When the ligand transfer F* + Al(CH3)3 → CH3* + AlF(CH3)2, which hands CH3 to a top Hf atom (originally bonded to 6 F; already with 1 CH3 in place of as many F) on HfF₄(100) surface (1.52 nm² cell) is calculated with r2SCAN+rVV10 (remark: the product has a lower form), the length of the new C-Hf bond in the product is 2.22 Å.